Simulation summary

We ran r²SCAN on ordered Hf<sub>0.5</sub>Zr<sub>0.5</sub>GeO<sub>4</sub> (space group I-4, No. 82) and found that its CBM effective mass is 1.04 m_e. When Sn<sub>2</sub>GeSi<sub>3</sub>C<sub>6</sub> (space group P-62m, No. 189) is calculated with r2SCAN+rVV10, the CBM effective mass is 0.39 m_e. When Hg<sub>2</sub>TeO<sub>4</sub> (space group P2/c, No. 13) is calculated with PBEsol, the CBM effective mass is 0.20 m_e. When La<sub>2</sub>SeO<sub>6</sub> (space group C2/c, No. 15) is calculated with PBEsol, the CBM effective mass is 0.67 m_e. When ordered Mo<sub>0.75</sub>W<sub>0.25</sub>S<sub>3</sub> (space group P4, No. 75) is calculated with rev-vdW-DF2, the CBM effective mass is 0.37 m_e. We ran r2SCAN+D4 on a sheet of InS (space group C2/m) (2 layers) and found that its CBM effective mass is 0.41 m_e. We ran PBE on ordered ZnS<sub>0.8</sub>Se<sub>0.2</sub> (space group R3m, No. 160) and found that its CBM effective mass is 0.15 m_e. When KSn4P3O12 (space group R3c) is calculated with LAK (remark: doubtful: the result may have an error that comes from the set-up or the analysis), the CBM effective mass is 1.30 m_e.